Computed values

DFT (PBEsol) predicts that MoMnIrGe [F-43m] (-1% uniaxial strain along [001]) (remark: doubtful) has a net magnetic moment μ of 0.53 μB per atom.
DFT (PBEsol) gives Al3Ag4Co [R3m] (spins ferromagnetic) a net magnetic moment μ of 0.07 μB per atom.
HSE06 hybrid DFT gives rocksalt plutonium monoarsenide a net magnetic moment μ of 2.50 μB per atom. In experiments on it, the saturation moment per atom is 0.335 μB.
DFT-LDA gives SnPt6Cr [P4/mmm] a net magnetic moment μ of 0.34 μB per atom.
DFT (PBEsol) predicts that ZrCeSbO6 [P312] has a net magnetic moment μ of 0.10 μB per atom.
HSE06 hybrid DFT gives Cu4Fe3 [R3] (on the lattice of Fe3Ni4) a net magnetic moment μ of 1.30 μB per atom.
HSE06 hybrid DFT predicts that In2AgCu2Co3 [R3m] has a net magnetic moment μ of 0.72 μB per atom.
HSE06 hybrid DFT gives Bi3CrSe6S2 [C2/m] (on the lattice of CrSb3Se6S2) a net magnetic moment μ of 0.21 μB per atom.